First-principles data

compound	space group	system	functional	remark	work function Φ [eV]
Y5Bi4S(001)	#87	film thickness 12.3 Å	r2SCAN+SOC	-	3.47
CaYS2(11-20)	#194	film thickness 9.7 Å	SG4	-	2.41
Ca4PdIn(001)	#15	film thickness 8.4 Å	DFT-HSE06	-	2.89
Ti2Nb2In	-	(010) slab, ~11 Å thick, indexed on the ordered crystal's axes	DFT-r2SCAN	-	4.18
BaZn2Si2(100)	#139	film thickness 6.7 Å	r2SCAN+SOC	-	3.49
Mn3Au4(110)	#139	film thickness 11.7 Å	GAM	not the ground state	4.42
Mg2NbIr(110)	#216	film thickness 18.0 Å	DFT-PBEsol	-	3.90
V5Ga3(100)	#119	film thickness 3.6 Å	r2SCAN+SOC	-	4.18
TbNi2Ge2(100)	#139	film thickness 4.0 Å	HSE03	-	4.26
La2Ni3Si2	-	(001) slab, approximately 12 Å thick, indexed in the ordered unit cell, with Pd on the outermost Ni sites	DFT-PBEsol	-	3.94
ScRuSi	P-62m	(10-10) surface, 5.9 Å film	DFT-r2SCAN	-	3.93
CaMg4Au2(001)	#136	film thickness 11.1 Å	r2SCAN+SOC	-	3.66